Calculated properties

| Compound | Space group | System | observed | Theory | Calculated E_g [eV] |
|---|---|---|---|---|---|
| Nb4Mo3Co2 | P-3m1, #164 | - | - | r²SCAN+rVV10 | 0.00 |
| CeScNi2Bi2 | P-4m2 | on the lattice of LaCeNi2Bi2 | - | PBEsol | 0.00 |
| α-SnO | - | - | band gap 0.7 eV | HISS | 0.47 |
| Ag7Cu3 | C2/m, #12 | pressure: 4 GPa | - | HSE06 | 0.00 |
| Rh4Ir | R-3m, #166 | - | - | BEEF-vdW | 0.00 |
| Fe5Co2Ni | I4/mmm, #139 | +2% (001) biaxial strain | - | BEEF-vdW | 0.00 |
| NaLiSc2S4 | P3m1, #156 | pressure: 16 GPa | - | HSE06 | 1.97 |
| ZnSnAs2 | Amm2 | - | ZnSnAs2 (chalcopyrite, I-42d): band gap 0.73 eV (at Γ) | HSE06 | 0.17 |